{"formula": "NbTaN₂", "sg": "#187", "case": "-2% uniaxial deformation along [0001]", "xc": "optB88-vdW", "E_strain [meV/atom]": 10.67, "uniaxial tensile stress (negative in compression) [GPa]": -15.44}